Formula; Space group; System; Functional; Remark; Result
Bi2NbVO8; I-4m2; (100) surface, 7.4 Å film; r²SCAN; -; "average nearest-neighbor distance ⟨dNN⟩ 1.856 Å; film thickness (nucleus to nucleus) 6.282 Å; shortest interatomic contact 1.659 Å"
Pb6SeTe5; P-3m1; (10-10) surface, 11.7 Å film; r²SCAN; -; "average nearest-neighbor distance ⟨dNN⟩ 3.053 Å; film thickness (nucleus to nucleus) 10.73 Å; shortest interatomic contact 2.890 Å"
Bi4Sb2Te9; C2/m; sheet, 1 layer; PBE+D3(BJ); -; "average nearest-neighbor distance ⟨dNN⟩ 3.050 Å; thickness d from the bottommost to the topmost atom 7.631 Å; lattice parameter a 4.308 Å; cell parameter along the b axis 22.44 Å"
orthorhombic LaO3Sc(001) slab; Pnma, #62; slab thickness = 8.5 Å; PBEsol; -; "average nearest-neighbor distance ⟨dNN⟩ 2.108 Å; film thickness (nucleus to nucleus) 7.305 Å; shortest interatomic contact 1.975 Å"
CoCu2(110) slab; C2/m, #12; slab thickness = 9.4 Å; PBEsol; -; "average nearest-neighbor distance ⟨dNN⟩ 2.387 Å; film thickness (nucleus to nucleus) 8.456 Å; shortest interatomic contact 2.248 Å"
C2CrSc(11-20) slab; P63/mmc, #194; slab thickness = 6.5 Å; PBE; doubtful; "average nearest-neighbor distance ⟨dNN⟩ 1.841 Å; film thickness (nucleus to nucleus) 4.836 Å; shortest interatomic contact 1.451 Å"
C3HfNbTa(010) slab; Imm2, #44; slab thickness = 4.5 Å; r²SCAN; -; "average nearest-neighbor distance ⟨dNN⟩ 2.164 Å; film thickness (nucleus to nucleus) 2.314 Å; shortest interatomic contact 2.103 Å"
hcp Os(10-10) slab; -; slab thickness = 7.1 Å; PBEsol; -; "average nearest-neighbor distance ⟨dNN⟩ 2.635 Å; film thickness (nucleus to nucleus) 5.247 Å; shortest interatomic contact 2.631 Å"
ordered Ga0.5Al0.5As(11-20) slab; P3m1, #156; slab thickness = 10.1 Å; PBE; -; "average nearest-neighbor distance ⟨dNN⟩ 2.465 Å; film thickness (nucleus to nucleus) 8.544 Å; shortest interatomic contact 2.422 Å"
N2OSiZr(010) slab; Cc, #9; slab thickness = 5.7 Å; PBE; -; "average nearest-neighbor distance ⟨dNN⟩ 1.715 Å; film thickness (nucleus to nucleus) 4.721 Å; shortest interatomic contact 1.616 Å"
ordered Zr0.5Ti0.5O2(100) slab; Pmn21, #31; slab thickness = 5.8 Å; PBEsol; -; "average nearest-neighbor distance ⟨dNN⟩ 1.839 Å; film thickness (nucleus to nucleus) 5.124 Å; shortest interatomic contact 1.802 Å"
SnSiO4; Cmmm; (010) surface, 6.4 Å film; r²SCAN; -; "average nearest-neighbor distance ⟨dNN⟩ 1.841 Å; film thickness (nucleus to nucleus) 5.793 Å; shortest interatomic contact 1.726 Å"
IrPd3; P-3m1; (10-10) surface, 4.7 Å film; LDA; -; "average nearest-neighbor distance ⟨dNN⟩ 2.580 Å; film thickness (nucleus to nucleus) 2.672 Å; shortest interatomic contact 2.516 Å"
ordered FeGe0.5Si0.5(100) slab; P21, #4; slab thickness = 4.6 Å; PBE; -; "average nearest-neighbor distance ⟨dNN⟩ 2.337 Å; film thickness (nucleus to nucleus) 3.298 Å; shortest interatomic contact 2.280 Å"
AsCsF6(11-20) slab; R-3, #148; slab thickness = 3.7 Å; r²SCAN; -; "average nearest-neighbor distance ⟨dNN⟩ 1.911 Å; film thickness (nucleus to nucleus) 2.722 Å; shortest interatomic contact 1.740 Å"
Mg3O2Se(11-20) slab; P-3m1, #164; slab thickness = 6.6 Å; PBE; -; "average nearest-neighbor distance ⟨dNN⟩ 2.086 Å; film thickness (nucleus to nucleus) 6.670 Å; shortest interatomic contact 1.956 Å"